According to r²SCAN+D3(BJ), Pd$_3$Ti$_2$Zn$_6$Zr (space group Imm2, No. 44) has a formation enthalpy of -0.45 eV atom⁻¹.

According to MACE-MPA-0 (machine-learned potential), Ga$_2$N$_5$Sc$_3$ (space group R3m, No. 160) has a formation enthalpy of -1.14 eV atom⁻¹.

At the PET-MAD-S 1.6 (machine-learned potential) level, AlF$_6$Y (space group Fm$\bar{3}$m, No. 225) shows a formation enthalpy of -4.14 eV atom⁻¹.

At the PET-MAD-S 1.6+D3(BJ) (machine-learned potential) level, BaHgKSb (space group F$\bar{4}$3m, No. 216) shows a formation enthalpy of -0.82 eV atom⁻¹.

According to MACE-MPA-0 (machine-learned potential), OSn$_4$ (space group Pm$\bar{3}$m, No. 221) has a formation enthalpy of -0.34 eV atom⁻¹.

According to DFT-r2SCAN, CaInIrTi (space group F$\bar{4}$3m, No. 216) has a formation enthalpy of -0.38 eV atom⁻¹.

At the DFT (LDA) level, AgHgPSe4 (space group Pc) (remark: doubtful: it includes the strain energy of another functional's geometry) shows a formation enthalpy of -0.09 eV atom⁻¹.

At the RPA@PBEsol level, Fe$_2$NbZr (space group P4/mmm, No. 123) (remark: doubtful: it includes the strain energy of another functional's geometry) shows a formation enthalpy of -0.10 eV atom⁻¹.

According to DFT-r2SCAN, VNiC (space group P-62m) has a formation enthalpy of -0.15 eV atom⁻¹.

According to DFT-r2SCAN, Sc2RuCd2 (space group I4/mmm) has a formation enthalpy of -0.47 eV atom⁻¹.

At the GAM level, HfTi2Ga (space group Pmmm) shows a formation enthalpy of -0.26 eV atom⁻¹.

At the PET-MAD-S 1.6 (machine-learned potential) level, F$_6$MgZr (space group R$\bar{3}$, No. 148) shows a formation enthalpy of -3.99 eV atom⁻¹.

At the DFT-HSE06 level, SeO2 (space group Ima2) (remark: doubtful: it includes the strain energy of another functional's geometry) shows a formation enthalpy of -0.54 eV atom⁻¹. When SeO2 (P42/mbc) is measured, the formation enthalpy is -225.35 kJ/mol (298 K).

According to rev-vdW-DF2, Ge$_2$Pt$_3$SiTi$_3$ (space group I$\bar{4}$m2, No. 119) (remark: doubtful: it includes the strain energy of another functional's geometry) has a formation enthalpy of -0.88 eV atom⁻¹.

According to DFT-HSE06, C$_2$GeSiTi$_4$ (space group P$\bar{6}$m2, No. 187) (remark: doubtful: it includes the strain energy of another functional's geometry) has a formation enthalpy of -0.93 eV atom⁻¹.

According to DFT-r2SCAN, BrNSr$_2$ (space group R3m, No. 160) has a formation enthalpy of -1.56 eV atom⁻¹.

According to PET-OMat-S (machine-learned potential), Al4NP3 (space group Cm) has a formation enthalpy of -0.67 eV atom⁻¹.

According to r²SCAN+D3(BJ)-ATM+SOC, PdZnAgCu (space group P4mm) has a formation enthalpy of -0.10 eV atom⁻¹.

At the SCAN level, AlSiTe3 (space group P-31m) (remark: doubtful: it includes the strain energy of another functional's geometry) shows a formation enthalpy of -0.29 eV atom⁻¹.

At the PET-OMAD-S (machine-learned potential) level, AlGa$_2$In$_3$P$_6$ (space group C222, No. 21) shows a formation enthalpy of -0.31 eV atom⁻¹.

According to AM05, Ag$_2$Au$_3$Ni$_3$ (space group Fmm2, No. 42) (remark: doubtful: it includes the strain energy of another functional's geometry) has a formation enthalpy of 0.16 eV atom⁻¹.

At the r²SCAN+rVV10 level, AgNi2Cu3 (space group P6/mmm) shows a formation enthalpy of 0.24 eV atom⁻¹.

At the optB88-vdW level, AgBiSr (space group P6$_3$/mmc, No. 194) shows a formation enthalpy of -0.68 eV atom⁻¹.

At the BEEF-vdW level, BiOSe (space group I4/mmm, No. 139) shows a formation enthalpy of -0.81 eV atom⁻¹.

According to SCAN+rVV10, CdClSb (space group P2$_1$/m, No. 11) has a formation enthalpy of -0.64 eV atom⁻¹.

At the PBEsol+D3(BJ) level, MgO$_4$S$_4$Zn$_7$ (space group Cm, No. 8) (remark: doubtful: it includes the strain energy of another functional's geometry) shows a formation enthalpy of -1.22 eV atom⁻¹.

According to PET-OMAD-S (machine-learned potential), As$_2$CaSi (space group I$\bar{4}$2d, No. 122) has a formation enthalpy of -0.56 eV atom⁻¹.

According to PBEsol+SOC, AgCaH$_6$Rh (space group F$\bar{4}$3m, No. 216) (remark: doubtful: it includes the strain energy of another functional's geometry) has a formation enthalpy of -0.36 eV atom⁻¹.

According to TM, C$_3$NTi$_4$ (space group Cmmm, No. 65) has a formation enthalpy of -1.21 eV atom⁻¹.

According to DFT (LDA), PtSe$_8$SnZr$_2$ (space group P3m1, No. 156) (remark: doubtful: it includes the strain energy of another functional's geometry) has a formation enthalpy of -0.85 eV atom⁻¹.

According to DFT-r2SCAN, CN$_3$Zr$_4$ (space group Pm$\bar{3}$m, No. 221) has a formation enthalpy of -1.76 eV atom⁻¹.

According to rSCAN, Rh5Ir (space group P4/mmm) has a formation enthalpy of -0.01 eV atom⁻¹.